DFT results

## ordered LiI<sub>0.5</sub>Br<sub>0.5</sub> (P3m1)
r²SCAN+D4 results
magnetic moment: 0.00 μB per atom

## K3Zn2GeAs3 (P3m1)
r2SCAN results
magnetic moment: 0.00 μB per atom

## SrS<sub>3</sub> (strontium trisulfide) (Pmmn)
r2SCAN results
magnetic moment: 0.00 μB per atom

## KNb<sub>2</sub>O<sub>5</sub> (I4<sub>1</sub>/amd)
r2SCAN results
magnetic moment: 0.00 μB per atom

## NaUTeO<sub>6</sub> (C2/m)
r2SCAN results
magnetic moment: 0.00 μB per atom

## SbOCl (C2/m)
r²SCAN+rVV10 results
magnetic moment: 0.00 μB per atom

## CsSrBr<sub>3</sub> (cesium strontium bromide) (Pnma)
r2SCAN results
magnetic moment: 0.00 μB per atom

## Mo<sub>3</sub>Sb<sub>4</sub>Te<sub>2</sub>S<sub>6</sub> (P-6m2)
PBEsol results
magnetic moment: 0.00 μB per atom